| compound | symmetry | method | volume per atom [A^3/atom] |
|---|---|---|---|
| B3CLa2 | Imm2 | PET-OMAD-S (machine-learned potential) | 12.7 |